Q: What does PBEsol give for the (001) surface of MnAl2Ge (space group Cmcm) (15.7 Å film)?
A: The E_vac − E_F is 3.69 eV.

Q: What does r2SCAN+rVV10 give for I_Pt^0 in a sheet of AcPtI (24-atom host supercell) (remark: doubtful)?
A: The E_vac − E_F is 4.35 eV.

Task: estimate the HSE06 result for a (100)-oriented surface of FeIr2 (space group C2/m) (9.3 Å thick film) (remark: not the ground state; doubtful).
Answer: E_vac − E_F 4.76 eV

Q: What does LDA give for a 2D form of ZrBrCl (space group R3m) (4L) (remark: doubtful)?
A: The E_vac − E_F is 4.27 eV.

Q: What does vdW-DF3-opt1 give for a (11-20)-oriented surface of In3Se (space group R-3m) (7.8 Å thick film)?
A: The E_vac − E_F is 4.15 eV.

Task: estimate the AM05 result for the (100) surface of CaMgGa3 (space group I-4m2) (6.3 Å film) (remark: doubtful: the cells may differ in a second way, such as a distortion that only some of them made, so their differences needn't come from the stated change).
Answer: E_vac − E_F 3.43 eV

Q: What does LDA give for a (110)-oriented surface of AuSb (space group Fm-3m) (4.0 Å thick film)?
A: The E_vac − E_F is 4.59 eV.

Task: estimate the HSE06 result for a (110)-oriented surface of PdNi2Al3 (space group P4/mmm) (10.3 Å thick film).
Answer: E_vac − E_F 4.88 eV